Calculated properties

rhombohedral thallium antimony telluride (01-12) covered by orthorhombic Cu3Sn(001) by r²SCAN+rVV10 (remark: this method failed a lab check: work of separation) → work of interfacial separation 0.953 J m⁻²
hexagonal tungsten mononitride (0001) covered by hexagonal Mo2GaC(0001), fit 3 by r²SCAN+rVV10 → work of interfacial separation 6.65 J m⁻², closest atomic contact across the interface 2.53 angstrom, work function of Mo2GaC minus that of WN -0.437 eV
cubic barium stannate (110) covered by β-SiB3(110) by r²SCAN+rVV10 → work of interfacial separation 2.71 J m⁻², closest atomic contact across the interface 1.39 angstrom, interfacial dipole -0.0598 eV
tetragonal cadmium diarsenide (100) covered by cubic argon(111) by r²SCAN+rVV10 → work of interfacial separation 0.171 J m⁻², closest atomic contact across the interface 3.67 angstrom, interfacial dipole -0.201 eV
Pb(001) on ZrN(001) (rock salt structure) by r²SCAN+rVV10 → work of separation (WoS) 1.21 J m⁻², min(W_sep, 2γ_metal) 0.933 J m⁻², Young's contact angle 0 °, vertical distance across the interface 2.95 angstrom
cubic zirconia(110) covered by delafossite PtCoO2(01-12), fit 3 by r²SCAN+rVV10 (remark: this method failed a lab check: work of separation) → work of interfacial separation 1.50 J m⁻²
Im-3m W(100) on P42/mnm RuIn3(001) by r²SCAN+rVV10 (remark: this method failed a lab check: work of separation) → work of interfacial separation 4.04 J m⁻²
I41/amd Sn(100) on P-421c Pd4S(100), fit 2 by r²SCAN+rVV10 → work of interfacial separation 2.99 J m⁻², closest atomic contact across the interface 2.56 angstrom, work function of Sn minus that of Pd4S -0.782 eV
Ta(110) on TiO2(001) (brookite structure) by r²SCAN+rVV10 (remark: this method failed a lab check: a work of adhesion's change between two substrates) → work of separation (WoS) 2.59 J m⁻², min(W_sep, 2γ_metal) 2.59 J m⁻², Young's contact angle 95.4 °
copper(111)–sodium oxide (110) (antifluorite structure) interface by r²SCAN+rVV10 (remark: this method failed a lab check: a work of adhesion's change between two substrates) → work of separation (WoS) 1.05 J m⁻², min(W_sep, 2γ_metal) 1.05 J m⁻², Young's contact angle 116 °
hexagonal beryllium(0001) covered by tetragonal cobalt distannide (110), fit 2 by r²SCAN+rVV10 → work of interfacial separation 1.61 J m⁻², closest atomic contact across the interface 2.19 angstrom, work function of CoSn2 minus that of Be -0.920 eV
cubic lanthanum dihydride (110) covered by cubic praseodymium dihydride (110), fit 4 by r²SCAN+rVV10 → work of interfacial separation 2.15 J m⁻², closest atomic contact across the interface 2.41 angstrom, work function of PrH2 minus that of LaH2 0.187 eV
P4/nmm SrTiN2(001) on Cmcm InVO4(011) by r²SCAN+rVV10 → work of interfacial separation 0.919 J m⁻², closest atomic contact across the interface 2.44 angstrom, interfacial dipole -3.53 eV
monoclinic niobium pentoxide (100) covered by fcc copper(110) by r²SCAN+rVV10 (remark: this method failed a lab check: work of separation) → work of interfacial separation 1.04 J m⁻²
cubic zinc selenide (110) covered by rhombohedral SrZrN2(10-14) by r²SCAN+rVV10 → work of interfacial separation 0.797 J m⁻², closest atomic contact across the interface 1.95 angstrom, interfacial dipole -2.56 eV
Pm-3m HfRu(100) on P42/mmc PtS(101) by r²SCAN+rVV10 (remark: this method failed a lab check: work of separation) → work of interfacial separation 3.90 J m⁻²
cubic strontium titanate (100) covered by α-Ge3N4(10-10) by r²SCAN+rVV10 → work of interfacial separation 1.88 J m⁻², closest atomic contact across the interface 1.77 angstrom, interfacial dipole 0.683 eV
P63/mmc Mg(0001) on Pm-3m YB6(111) by r²SCAN+rVV10 → work of interfacial separation 1.22 J m⁻², closest atomic contact across the interface 2.36 angstrom, work function of Mg minus that of YB6 -0.310 eV
tetragonal copper aluminum disulfide (110) covered by hexagonal boron nitride (0001), fit 2 by r²SCAN+rVV10 → work of interfacial separation 0.257 J m⁻², closest atomic contact across the interface 3.21 angstrom, interfacial dipole -0.166 eV
P-Ti3AlC(100) covered by cubic SrMg(100) by r²SCAN+rVV10 → work of interfacial separation 1.99 J m⁻², closest atomic contact across the interface 2.12 angstrom, work function of SrMg minus that of Ti3AlC -0.929 eV
rhombohedral zinc hexafluorostannate (11-20) covered by zircon-type zirconium silicate (110) by r²SCAN+rVV10 → work of interfacial separation 1.05 J m⁻², closest atomic contact across the interface 1.94 angstrom, interfacial dipole -1.08 eV
cubic zirconia(111) covered by cubic titanium nitride (100) by r²SCAN+rVV10 (remark: this method failed a lab check: work of separation) → work of interfacial separation 1.43 J m⁻²
orthorhombic barium bromide (100) covered by face-centered cubic gold(111) by r²SCAN+rVV10 (remark: this method failed a lab check: work of separation) → work of interfacial separation 0.457 J m⁻²
Pm-3m TmMg(110) on Fm-3m Cu(110), fit 4 by r²SCAN+rVV10 → work of interfacial separation 2.89 J m⁻², closest atomic contact across the interface 2.48 angstrom, work function of TmMg minus that of Cu -0.724 eV